Computed values

formula	system	method	remark	quadrupole coupling C_Q of ²H [MHz]	field-gradient asymmetry η
InGaZnO4 quenched into the amorphous state at 3 K ps⁻¹	H atom (neighbours Zn at 1.65 Å (which has 3 O), In at 1.95 Å (5 O); nearest O at 2.47 and 2.47 Å) at interstitial H (charge -1; as H on metal; nearest metals Zn at 1.7 Å, In at 2.0 Å, Ga at 2.4 Å, Zn at 3.0 Å and Ga at 3.1 Å)	HSE06 on r2SCAN geometries	such values missed their lab check, which had only other elements; a learned potential made the glass; usually not the lowest form at this charge	0.065	0.34